cubic Au (110) on a tetragonal ZnGeAs2 (110) substrate by r²SCAN+rVV10 with HSE06 band edges (remark: this method failed a lab check: a barrier's change between two metals on one substrate) -> ΦBn 0.667 eV, ΦBp 0.354 eV
cubic TiC (100) on a trigonal Mg3Sb2 (10-11) substrate by r²SCAN+rVV10 with HSE06 band edges (remark: this method failed a lab check: a barrier's change between two metals on one substrate) -> ΦBn 0.637 eV, ΦBp -0.120 eV
cubic Cu (100)/tetragonal RuO2 (110), coincidence cell 4 by r²SCAN+rVV10 -> work of interfacial separation 2.13 J/m2, shortest film–substrate distance 1.88 Å, work function difference (Cu minus RuO2) -0.837 eV
Pr2BiO2 (I4/mmm), (103) face by r²SCAN -> workfunction 3.55 eV
LaSi gate electrode on ZrO2 by r²SCAN (remark: a learned potential made the glass; this method failed a lab check: effective work function on HfO₂) -> metal gate effective work function 3.54 eV
cubic TiIr3 (110)/orthorhombic GeSe (001) by r²SCAN+rVV10 (remark: this method failed a lab check: work of separation) -> work of interfacial separation 3.09 J/m2
ZrSSe on ZrS2 by r²SCAN+rVV10 with HSE06 band edges (remark: this method failed a lab check: barrier for holes) -> barrier height for holes going from ZrS2 to ZrSSe -0.655 eV
Ni (111)/HfO2 (100) (polar orthorhombic hafnia type) interface by r²SCAN+rVV10 (remark: this method failed a lab check: a work of adhesion's change between two substrates) -> work of separation (WoS) 1.42 J/m2, adhesion energy Wad (capped at twice the metal's surface energy) 1.42 J/m2, θc 115 deg
NiAl (110)/rhombohedral trifluoride-type AlF3 (10−10) interface by r²SCAN+rVV10 with HSE06 band edges -> ΦBn 2.29 eV
Ta/SiGe (110) stack by r²SCAN -> interface energy 0.582 J/m2
cubic Th (100)/orthorhombic Ni2Si (100) by r²SCAN+rVV10 -> work of interfacial separation 3.95 J/m2, shortest film–substrate distance 2.84 Å, work function difference (Th minus Ni2Si) -1.31 eV
bilayer 1T′-MoTe2 by r²SCAN+rVV10 -> kn 44.1 GPa/nm, in-plane interlayer spring constant per unit area (k∥) 15.3 GPa/nm, interlayer gap measured between outermost atom centers 3.04 Å
cubic CaSe (100) covered by cubic AlAs (110) by r²SCAN+rVV10 with HSE06 band edges -> barrier height for holes going from AlAs to CaSe 0.317 eV, barrier height for electrons going from CaSe to AlAs -0.549 eV
tetragonal CaO2 (001)/tetragonal CaWO4 (001) by r²SCAN+rVV10 -> work of interfacial separation 0.477 J/m2, shortest film–substrate distance 2.37 Å, interface dipole potential step ΔV 0.146 eV
Fm-3m Rh2P(110) on Pnma LaAsTe(100) by r²SCAN+rVV10 (remark: this method failed a lab check: work of separation) -> work of interfacial separation 1.65 J/m2
cubic TiRu (100) on a tetragonal Cu2ZnGeTe4 (001) substrate by r²SCAN+rVV10 with HSE06 band edges (remark: this method failed a lab check: a barrier's change between two metals on one substrate) -> ΦBn -0.0973 eV, ΦBp 0.487 eV
cubic SrTiO3 (100) covered by cubic MgSe (100) by r²SCAN+rVV10 with HSE06 band edges -> barrier height for holes going from MgSe to SrTiO3 2.44 eV, barrier height for electrons going from SrTiO3 to MgSe 1.64 eV
Fd-3m C(110) on R3m RbIO3(11-20) by r²SCAN+rVV10 -> shortest film–substrate distance 1.41 Å
cubic Pt (100)/cubic TiNiSn (100) by r²SCAN+rVV10 (remark: this method failed a lab check: work of separation) -> work of interfacial separation 4.31 J/m2
cubic BaSe (100) covered by tetragonal ZrO2 (001) by r²SCAN+rVV10 with HSE06 band edges -> barrier height for holes going from ZrO2 to BaSe -3.24 eV, barrier height for electrons going from BaSe to ZrO2 -0.213 eV
Pm-3m Sr3SnO(100) on I-4 Hg2GeSe4(001) by r²SCAN+rVV10 -> shortest film–substrate distance 2.98 Å, interface dipole potential step ΔV -1.47 eV
orthorhombic NiGe (101)/monoclinic As2Te3 (100) by r²SCAN+rVV10 -> shortest film–substrate distance 2.40 Å, interface dipole potential step ΔV 0.502 eV
rhombohedral Sb2Te3 (0001) covered by hexagonal LaSeF (0001) by r²SCAN+rVV10 with HSE06 band edges -> barrier height for holes going from LaSeF to Sb2Te3 0.331 eV, barrier height for electrons going from Sb2Te3 to LaSeF 2.57 eV
Fm-3m LiH(100) on Fd-3m Ge(100), fit 2 by r²SCAN+rVV10 -> work of interfacial separation 0.498 J/m2, shortest film–substrate distance 1.60 Å, interface dipole potential step ΔV -1.03 eV